Computed values

Formula & System & Functional & Remark & Result \\
\hline
bare ZrN(100) surface & ordered monolayer of the thiol C8H18S (R-SH → RS* + ½ H2, R = octyl), molecular coverage 4.77 nm⁻², 1 per periodic cell & optB88-vdW on rev-vdW-DF2 geometries & not checked against measurements & SAM formation energy per molecule vs the unfunctionalized surface and gas-phase precursor (negative if exothermic) -2.82 eV \\
bare (101) surface of anatase TiO₂ & ordered monolayer of C6H6O (R-OH → RO* + H*, R = phenyl, H* on a surface anion), molecular coverage 3.45 nm⁻², 2 per periodic cell & rev-vdW-DF2 & not checked against measurements & SAM formation energy per molecule vs the unfunctionalized surface and gas-phase precursor (negative if exothermic) -1.27 eV; areal reaction energy ΔE/A (uncoated surface and gas as reference, ΔE < 0 favorable) -4.4 eV/nm² \\
adsorbate-free Ir(111) surface & ordered monolayer of the sulfonic acid C8H18O3S (R-SO3H → RSO3* + ½ H2, R = octyl), molecular coverage 3.93 nm⁻², 1 per periodic cell & rev-vdW-DF2 & not checked against measurements; a thicker slab probably binds a little more strongly & SAM formation energy per molecule vs the unfunctionalized surface and gas-phase precursor (negative if exothermic) -1.54 eV; areal reaction energy ΔE/A (uncoated surface and gas as reference, ΔE < 0 favorable) -6.1 eV/nm² \\
adsorbate-free Ni(111) surface & ordered monolayer of the thiol C11H24S (R-SH → RS* + ½ H2, R = undecyl), molecular coverage 5.5 nm⁻², 2 per periodic cell & rev-vdW-DF2 & not checked against measurements & SAM formation energy per molecule vs the unfunctionalized surface and gas-phase precursor (negative if exothermic) -2.51 eV; areal reaction energy ΔE/A (uncoated surface and gas as reference, ΔE < 0 favorable) -13.8 eV/nm²; work function Φ of the uncoated substrate 5.37 eV \\
bare wurtzite ZnO(101̄0) & ordered monolayer of the carboxylic acid C9H18O2 (R-COOH → RCOO* + H*, R = octyl, H* on a surface anion), molecular coverage 3.98 nm⁻², 2 per periodic cell & optB88-vdW on rev-vdW-DF2 geometries & not checked against measurements & SAM formation energy per molecule vs the unfunctionalized surface and gas-phase precursor (negative if exothermic) -3.01 eV \\
bare NiAl(110) surface & ordered monolayer of the phosphonic acid C10H6F17O3P (R-PO(OH)2 → RPO3* + H2, R = 1H,1H,2H,2H-perfluorodecyl), molecular coverage 2.47 nm⁻², 2 per periodic cell & rev-vdW-DF2 & not checked against measurements & SAM formation energy per molecule vs the unfunctionalized surface and gas-phase precursor (negative if exothermic) -2.79 eV; areal reaction energy ΔE/A (uncoated surface and gas as reference, ΔE < 0 favorable) -6.9 eV/nm²; work function Φ of the uncoated substrate 4.89 eV \\
hydroxylated rutile SnO2(110), with 4.7 terminal OH and 4.7 bridging OH per nm² & ordered monolayer of the silanetriol C4H12O3Si (O-H* + R-Si(OH)3 → O-Si(OH)2R* + H2O, R = butyl), molecular coverage 3.11 nm⁻², 2 per periodic cell & r²SCAN+rVV10 on rev-vdW-DF2 geometries & not checked against measurements; sensitive to the slab's thickness; the silanes aren't cross-linked; includes a rearrangement of the surface & SAM formation energy per molecule vs the unfunctionalized surface and gas-phase precursor (negative if exothermic) -0.86 eV \\
bare tetragonal SrTiO3(001), SrO-ended & ordered monolayer of the amine C12H27N (R-NH2 → RNH2*, R = dodecyl), molecular coverage 3.3 nm⁻², 1 per periodic cell & r²SCAN+rVV10 on rev-vdW-DF2 geometries & not checked against measurements & SAM formation energy per molecule vs the unfunctionalized surface and gas-phase precursor (negative if exothermic) -1.75 eV \\
adsorbate-free Au(111) surface & ordered monolayer of the carboxylic acid C11H5F17O2 (R-COOH → RCOO* + ½ H2, R = 1H,1H,2H,2H-perfluorodecyl), molecular coverage 2.75 nm⁻², 1 per periodic cell & optB88-vdW on rev-vdW-DF2 geometries & not checked against measurements; without the herringbone reconstruction & SAM formation energy per molecule vs the unfunctionalized surface and gas-phase precursor (negative if exothermic) -0.84 eV \\
adsorbate-free Rh(111) surface & ordered monolayer of the phosphonic acid C4H11O3P (R-PO(OH)2 → RPO3* + H2, R = butyl), molecular coverage 3.22 nm⁻², 1 per periodic cell & BEEF-vdW on rev-vdW-DF2 geometries & not checked against measurements & SAM formation energy per molecule vs the unfunctionalized surface and gas-phase precursor (negative if exothermic) -0.59 eV; work function Φ of the uncoated substrate 5.37 eV \\
bare (1̄11) surface of the monoclinic polymorph of ZrO₂ & ordered monolayer of the phosphonic acid C12H11O3P (R-PO(OH)2 → RPO3H* + H*, R = biphenyl-4-yl, H* on a surface anion), molecular coverage 4.51 nm⁻², 2 per periodic cell & BEEF-vdW on rev-vdW-DF2 geometries & not checked against measurements; a proton has passed between the heads, so the equation gives their average form & SAM formation energy per molecule vs the unfunctionalized surface and gas-phase precursor (negative if exothermic) -2.11 eV \\